First-principles data

Q: What does LDA give for zinc-blende BP(110) [F-43m] (19.2 Å slab) (remark: doubtful: it includes the strain energy of another functional's geometry)?
A: The surface energy is 2.3 J/m2.